{"compound": "cubic diamond (carbon)", "system": "substitutional cobalt atom, charge 0, spin 1/2, about C2v symmetry, nucleus: C with 3 C at 1.51 to 1.52 Å and 1 Co at 1.75 Å, 1.75 Å from the atom with the most spin, mean of 2 alike", "method": "DD-PBE0 on HSE06 geometries", "¹³C Fermi contact term a [MHz]": -15.0, "anisotropic ¹³C HFC A_aniso (A∥ = A_iso + 2A_aniso) [MHz]": -1.25, "Voronoi atomic spin population ρ [electrons]": -0.011}